{"formula": "isolated Ca⁰–Hf⁰ atom pair", "case": "lowest electronic state found, head-on collision, by centre-of-mass energy", "xc": "scalar-relativistic PBE0", "remark": "not checked against measurements; lacks spin-orbit coupling, which matters here", "r_min at 1 eV [Å]": 2.273, "r_min at 3 eV [Å]": 1.973, "r_min at 10 eV [Å]": 1.657, "r_min at 30 eV [Å]": 1.376, "r_min at 100 eV [Å]": 1.081}